DFT results

With LAK on r2SCAN geometries, we obtain for an O atom (of a hydroxyl; neighbours Ga at 1.83 Å (which has 4 O), Zn at 2.01 Å (4 O); H at 0.975 Å; 0.97 Å from the defect) at interstitial H (charge -1; as a hydroxyl; nearest metals Ga at 2.3 Å, Zn at 2.4 Å, In at 2.6 Å, Zn at 2.9 Å and In at 3.0 Å) in InGaZnO<sub>4</sub> in a low-density amorphous state at 4.75 g/cm³ (remark: such values missed their lab check; a learned potential made the glass; metals trap two of the electrons, and in HSE06 such forms are almost never as stable as charge +1; the sign means little, as η is near 1) a ¹⁷O quadrupole coupling C_Q (eQV_zz/h) of -5.37 MHz and an EFG asymmetry parameter η of 0.89.